r2SCAN+rVV10 gives amorphous As22Te78 (remark: a learned potential made the glass; this method failed its lab check; its conductivities tend to be low) a 100 K thermal conductivity by the Allen-Feldman (AF) method of 0.124 W/m-K, a 150 K thermal conductivity by the Allen-Feldman (AF) method of 0.128 W/m-K, a 200 K thermal conductivity by the Allen-Feldman (AF) method of 0.129 W/m-K, a 250 K thermal conductivity by the Allen-Feldman (AF) method of 0.130 W/m-K, a 400 K thermal conductivity by the Allen-Feldman (AF) method of 0.131 W/m-K and a 500 K thermal conductivity by the Allen-Feldman (AF) method of 0.131 W/m-K.
HSE gives the point defect In_Ga in non-crystalline O-Ga (40 at.% Ga, balance O) (mean across sites) (remark: this method failed its lab check; a learned potential made the glass; often metastable) a (0/2−) charge transition level above the VBM of 4.20 eV and a (0/2−) charge transition level below the CBM of -0.47 eV.
r2SCAN+rVV10 gives non-crystalline Hf0.39Al0.32Zr0.29O1.84 (remark: a learned potential made the glass) a mean Born effective charge of aluminum of 2.99 e, a mean Born effective charge of hafnium of 4.91 e, a mean Born effective charge of oxygen of -2.33 e and a mean Born effective charge of zirconium of 4.95 e.
r²SCAN predicts that amorphous Si65B21Mg14 oxide (remark: a learned potential made the glass) has a dielectric constant κ (static) of 4.490.
r2SCAN+rVV10 predicts that non-crystalline Hf0.48Si0.25Zr0.17Al0.1O1.95 (remark: a learned potential made the glass; this method failed its lab check; its conductivities tend to be low) has a κ at room temperature in the Allen-Feldman model of 0.724 W/m-K and a coefficient of thermal diffusivity at room temperature of 0.317 mm²/s.
r²SCAN predicts that a-Co0.73Y0.19Hf0.08 (remark: a learned potential made the glass) has a harmonic specific heat at 100 K of 0.217 J g⁻¹ K⁻¹, a harmonic specific heat at 150 K of 0.271 J g⁻¹ K⁻¹, a harmonic specific heat at 200 K of 0.296 J g⁻¹ K⁻¹, a harmonic specific heat at 250 K of 0.310 J g⁻¹ K⁻¹, a harmonic specific heat at room temperature of 0.317 J g⁻¹ K⁻¹ and a harmonic specific heat at 400 K of 0.325 J g⁻¹ K⁻¹.
r2SCAN+D3 predicts that non-crystalline Se0.46As0.33Si0.15Ge0.06 (remark: a learned potential made the glass) has a formation energy per atom (ΔEf) of -0.151 eV atom⁻¹.
r²SCAN gives non-crystalline Zn0.74In0.13W0.13O1.32 (remark: a learned potential made the glass) a dielectric constant κ (static) of 13.755.
r2SCAN+rVV10 predicts that non-crystalline Ti0.6Zr0.4Ox (remark: a learned potential made the glass) has a Cahill-Pohl lower limit to the thermal conductivity at room temperature of 1.2 W/m-K, a Cahill–Pohl κ_min in the high-temperature limit of 1.4 W/m-K, a longitudinal sound velocity of 6.39 km/s and a shear wave velocity of 3.29 km/s.
HSE gives interstitial Li in amorphous WO3 (mean over sites) (remark: this method failed its lab check; a learned potential made the glass; the carrier often lies away from the defect) a (+/0) charge transition level above the VBM of 3.33 eV and a (+/0) charge transition level below the CBM of 0.44 eV.
r2SCAN+rVV10 gives non-crystalline Zr0.69Si0.25Hf0.06Ox (remark: a learned potential made the glass; this method failed its lab check; its conductivities tend to be low) a 100 K thermal conductivity by the Allen-Feldman (AF) method of 0.441 W/m-K, a 150 K thermal conductivity by the Allen-Feldman (AF) method of 0.626 W/m-K, a 200 K thermal conductivity by the Allen-Feldman (AF) method of 0.758 W/m-K, a 250 K thermal conductivity by the Allen-Feldman (AF) method of 0.852 W/m-K, a 400 K thermal conductivity by the Allen-Feldman (AF) method of 1.00 W/m-K and a 500 K thermal conductivity by the Allen-Feldman (AF) method of 1.05 W/m-K.
r2SCAN+rVV10 predicts that amorphous B66Ba17Si17 oxide (remark: a learned potential made the glass) has a longitudinal sound velocity of 4.51 km/s and a shear wave velocity of 2.44 km/s.
r2SCAN+rVV10 predicts that non-crystalline Sb0.59Se0.41 (remark: a learned potential made the glass) has a harmonic specific heat at 500 K of 0.237 J g⁻¹ K⁻¹ and a harmonic specific heat at 600 K of 0.238 J g⁻¹ K⁻¹.
r2SCAN+rVV10 gives amorphous Si72Ca17Mg11 oxynitride with 59% N (remark: a learned potential made the glass) a harmonic specific heat at 500 K of 0.943 J g⁻¹ K⁻¹ and a harmonic specific heat at 600 K of 1.00 J g⁻¹ K⁻¹.
r2SCAN with HSE06's shift predicts that non-crystalline Hf0.49Y0.33Si0.18O1.84 (remark: a learned potential made the glass) has a calculated Tauc gap of 5.739 eV and a refractive index n at λ = 633 nm of 1.955.
HSE predicts that non-crystalline Te0.348S0.322Si0.13Ge0.1Sb0.1 (remark: a learned potential made the glass) has a calculated band gap excluding tail states of 1.890 eV.
r2SCAN+rVV10 predicts that non-crystalline Se0.38Te0.35Sb0.27 (remark: a learned potential made the glass) has a specific mass of 5.46 g/cm3.
r²SCAN predicts that amorphous Mo55Ni34Co11 (remark: a learned potential made the glass; some cells are partly ordered) has a specific mass of 9.75 g/cm3.
r2SCAN+rVV10 predicts that non-crystalline Si0.77Ca0.23Ox (remark: a learned potential made the glass) has a harmonic specific heat at 500 K of 0.939 J g⁻¹ K⁻¹ and a harmonic specific heat at 600 K of 0.995 J g⁻¹ K⁻¹.
r2SCAN+rVV10 gives non-crystalline Bi0.68Nb0.2Ti0.12O1.76 (remark: a learned potential made the glass) a gravimetric density of 7.345 g/cm3, a modulus of elasticity of 53.067 GPa, an avg. CN of cations of 5.407, a mean bond length ⟨d⟩ of 2.184 Å and a formation energy per atom (E_form) of -1.982 eV atom⁻¹.
r2SCAN+rVV10 gives amorphous Si68Mg32 oxide (remark: a learned potential made the glass) a harmonic specific heat at 500 K of 1.00 J g⁻¹ K⁻¹ and a harmonic specific heat at 600 K of 1.06 J g⁻¹ K⁻¹.
r2SCAN+rVV10 gives non-crystalline Ti0.88Nb0.12Ox (remark: a learned potential made the glass) an ion-clamped dielectric constant of 5.56 and a static dielectric constant κ of 32.4.
r²SCAN gives non-crystalline In0.49Zn0.22Sn0.17W0.12O1.66 (remark: a learned potential made the glass) a dielectric constant κ (static) of 16.188.
r2SCAN+rVV10 gives amorphous Ga21Te79 (remark: a learned potential made the glass; this method failed its lab check; its conductivities tend to be low) a κ at room temperature in the Allen-Feldman model of 0.125 W/m-K and a coefficient of thermal diffusivity at room temperature of 0.108 mm²/s.